Calculated properties

Task: estimate the PBEsol result for W substituting for Ti in Ti3Se4 [P63/m] (1 in 12) (remark: doubtful: the average over energy may be far from the value at the Fermi level itself, and can even change the other way).
Answer: density of states within about 0.4 eV of the Fermi level 0.564 states/eV per atom

Task: estimate the HSE06 result for the neutral Pd vacancy (next to 3 Al, 1 In and 9 Pd) in triclinic Pd₈InAl₂ [P1̄] (33-atom cell, μ_i = μ_i(pure element)) (remark: doubtful: it includes the strain energy of another functional's geometry).
Answer: formation energy 1.62 eV